Computed values

monoclinic BiMoO<sub>4</sub>F (No. 12) by DFT (r2SCAN) -> centroid of the Bi-projected phonon DOS 99 cm^-1, centroid of the Mo-projected phonon DOS 297 cm^-1, centroid of the O-projected phonon DOS 400 cm^-1, centroid of the F-projected phonon DOS 241 cm^-1
orthorhombic strontium gallium nitride (Sr<sub>3</sub>Ga<sub>2</sub>N<sub>4</sub>) (No. 52) by DFT (r2SCAN) -> total (electronic + ionic) dielectric constant 22.0
aragonite-type strontium carbonate by DFT (r2SCAN) -> highest polar longitudinal optical phonon frequency 1568 cm^-1
chalcopyrite zinc tin nitride (No. 122) by DFT (r2SCAN) (remark: without LO-TO splitting) -> ω<sub>max</sub>(Γ) 662 cm^-1